DFT results

According to DFT (LDA), MnIr2Al (P4/mmm) has an average volume per atom of 13.1 Å^3/atom.